First-principles data

amorphous In-Ga-Zn-O (In:Ga:Zn = 5:1:6), O vacancy (charge +1) | r²SCAN (remark: not checked against measurements; a learned potential made the glass; such forms are almost never the stable ones; most sites may ionize in a larger cell; some sites aren't minima in HSE06; some sites have a separate and much higher structure than the next lower charge's) | standard deviation of the whole ESR pattern from In, Ga and H hyperfine splittings (mean over 20 sites) 182.2 mT | standard deviation of the whole ESR pattern from In, Ga and H hyperfine splittings (lowest of 20 sites) 17.7 mT | standard deviation of the whole ESR pattern from In, Ga and H hyperfine splittings (highest of 20 sites) 467.3 mT | scatter (1σ) of the standard deviation of the whole ESR pattern from In, Ga and H hyperfine splittings (over 20 sites) 132.9 mT
(Ca, Ta) co-doped monoclinic Hf0.5Zr0.5O2 (P21/c) with 3.12% Ca and 6.25% Ta on the cation sites, fully relaxed, single Zr15Hf14Ta2CaO64 SQS | PBEsol (remark: not checked against measurements) | energy relative to the polar Pca21 phase -54.0 meV per formula unit
tetragonal germania, Pd atom occupying a Ge lattice site | DD-RSH-CAM | emission width at 300 K (hole capture at charge -1) 0.75 eV
initially bare amorphous HfO2, then modified (added HCl: 0.8 per nm²), recoil ejection of Cl from the surface, kick along the outward normal to the Cl atom, which has 1 Cl-Hf bond to the surface and is outermost, 1.19 nm² cell at 0 K | r²SCAN (remark: not checked against measurements; a learned potential made the glass) | frozen-atom removal energy (to take neutral Cl far away with every atom frozen) 5.50 eV
orthorhombic Hf0.5Zr0.5O2(100) on amorphous SiO2, O atom (bonded to 1 Si at 1.61 Å and 1 Zr at 2.04 Å with an angle of 104°; 4.4 Å from the defect's centre; 0.3 Å into the amorphous SiO2 from the interface) at an O vacancy with 2 Al in place of Zr and Hf beside it (charge -2; 0.8 Å into the orthorhombic Hf0.5Zr0.5O2 from the interface) in a stack | PBEsol ΔSCF on HSE06 geometries (remark: atoms' shifts narrowly missed their lab check; one small model of the interface; the alloy is an ordered stand-in; includes a wider rearrangement of the stack; atoms move off their sites; includes this model's interface dipole) | core-level O 1s binding-energy shift (relative to the mean line inside the orthorhombic Hf0.5Zr0.5O2 without the defect) -0.53 eV | initial-state part of the O 1s shift (relative to the mean line inside the orthorhombic Hf0.5Zr0.5O2 without the defect) -1.25 eV | final-state (screening) part of the O 1s shift (relative to the mean line inside the orthorhombic Hf0.5Zr0.5O2 without the defect) 0.72 eV
gaseous Ni(EtCp)F, name: (ethylcyclopentadienyl)fluoronickel | binary-encounter-Bethe (BEB) theory on G0W0 levels//ωB97X-D3(BJ) (remark: not checked against measurements) | total electron-impact ionization cross section at 70 eV 20.4 Å² | total electron-impact ionization cross section at 100 eV 20.6 Å² | total electron-impact ionization cross section at 200 eV 17.6 Å² | total electron-impact ionization cross section at 500 eV 11.1 Å² | total electron-impact ionization cross section at 1000 eV 6.92 Å²
amorphous In-Ga-Zn-O (In:Ga:Zn = 3:2:1), O atom (bonded to 2 In and 2 Ga at 1.86 to 2.18 Å), defect-free, melt-quenched sample 5 | HSE06 on r2SCAN geometries (remark: such values missed their lab check; a learned potential made the glass) | quadrupole coupling C_Q of ¹⁷O -1.99 MHz
the reaction Al(CH3)3* → Al(CH3)2* + CH3* on Al-terminated RuAl(100) precovered with 13.0 F per nm², 1.07 nm² cell | rev-vdW-DF2 (remark: this method missed its lab check on clean surfaces' barriers; the surface itself rearranges; the layer rearranges into a higher form than its reference, and a lower one may exist; any barrier to entering the layer is left out; an earlier saddle may be higher) | energy of the transition state relative to the gas-phase reactant -0.94 eV
Pca2_1 Hf0.5Zr0.5O2(001) ferroelectric capacitor with Si-terminated CoSi2(001) electrodes under short-circuit boundary conditions, 8 cation planes thick, ordered alloy, fluorite-type CoSi2 strained to fit the film, abrupt single-domain model, polarization counted from cubic fluorite, with 1/2 O removed and 1/2 N added for each outermost cation at its top interface, polarized toward the top interface, planes counted from the interface that the polarization points away from | r2SCAN+rVV10 (remark: not checked against measurements; the electrode is strained by up to 5.1%) | mean cation Bader charge in cation plane 7 2.66 e | mean cation Bader charge in cation plane 8 2.34 e
a-InGaO (In:Ga = 1:1), In atom (with a share of the trapped electrons; neighbours O at 2.13 and 2.21 Å; nearest metal Ga at 3.15 Å; 2.82 Å from the defect) at interstitial H (charge -1; as a hydroxyl; nearest metals Ga at 2.4 Å, In at 2.7 Å, In at 2.8 Å, Ga at 3.0 Å and Ga at 3.1 Å) | HSE06 on r2SCAN geometries (remark: such values missed their lab check, which had only other elements; a learned potential made the glass; it may ionize in a larger cell; metals trap two of the electrons, and in HSE06 such forms are almost never as stable as charge +1) | quadrupole coupling C_Q of ¹¹⁵In 374 MHz | field-gradient asymmetry η 0.67
amorphous In-Ga-Zn-O (In:Ga:Zn = 1:4:1), O atom (bonded to 3 Ga; 3.20 Å from the defect) at interstitial H (charge +1; as a hydroxyl; nearest metals Zn at 2.4 Å, Ga at 2.6 Å, In at 2.7 Å, Ga at 2.9 Å and Ga at 3.3 Å) | r²SCAN (remark: not checked against measurements; a learned potential made the glass; without the cell's charged background, about 0.2 eV higher per unit of positive charge; with the core hole its sign may differ) | initial-state O 1s binding-energy shift (relative to its element's mean in the defect-free film) 0.31 eV | initial-state O 1s binding-energy shift (relative to the same atom without the defect) -0.03 eV
Si(111) surface with all other sites capped by H, band of the antisymmetric deformation of SiH3 bonded to Si (4 modes per cell) at the reacting site after the step Si2H6(g) → SiH3* + SiH3* (at two neighbouring top atoms (bare Si and bare Si)), lateral cell size 1.2 nm² | r2SCAN+rVV10 (remark: not checked against measurements; the product may have lower forms) | infrared intensity (per cell, field normal to the surface) 0.3 km/mol
Pt2Al3 (P-3m1), interstitial O, having pushed one Pt off its site | PBEsol + defect scattering theory (remark: not checked against measurements; less reliable, as a host atom has left its site; spin-orbit coupling would change it) | residual resistivity in the dilute limit (averaged over directions) 34.6 μΩ cm per at.%
dissociation of adsorbed Co(CO)3(NO) into adsorbed Co(CO)3 and NO on the Al/Co-terminated CoAl(110) surface bearing 2.2 CH3CH(CH2)CH3 per nm², simulation cell of 0.91 nm² in the surface plane | harmonic transition-state theory on RPBE//rev-vdW-DF2 (remark: an adsorbed state may be short-lived; it may split as it lands; the layer rearranges into a higher form than its reference, and a lower one may exist; the barrier may be far too high, as the top wasn't joined to the reactant; no saddle, as the path falls straight to the products; may be too fast, as any rise to the separated fragments isn't counted) | log10 of the forward rate constant in s⁻¹ (200 °C) 5.8 | log10 of the forward rate constant in s⁻¹ (300 °C) 6.9 | log10 of the forward rate constant in s⁻¹ (400 °C) 7.7
(101)-oriented alpha-cristobalite SiO2 with 4.9 Q3 Si-OH surface sites per nm², band of the O-H stretch of weakly hydrogen-bonded OH bonded to Si (the higher in wavenumber of 2 such; 2 modes per cell) at the reacting site before the step O-H* + Ru(EtCp)(dmpd) → O-Ru(dmpd)* + EtCpH (dmpd = 2,4-dimethylpentadienyl), lateral cell size 1.6 nm² | PBEsol | mean length of the stretching bonds 0.979 Å
TiSi2 (Cmcm), He migration by the interstitial mechanism, in the fastest direction, along [001] | r2SCAN+rVV10 + harmonic transition-state theory on rescaled r2SCAN geometries and vibrations (remark: not checked against measurements; the barrier within one plane is at rougher settings; most of the impurity would be trapped at vacancies, so a measured diffusivity would be lower; reaching this path from the most stable site may cost more) | log10 of the diffusivity in m²/s (100 °C) -17.1 | log10 of the diffusivity in m²/s (400 °C) -12.2 | log10 of the diffusivity in m²/s (800 °C) -9.9 | activation energy of diffusion (Arrhenius slope at 400 °C) 0.82 eV | log10 of the diffusion prefactor D0 in m²/s (400 °C) -6.1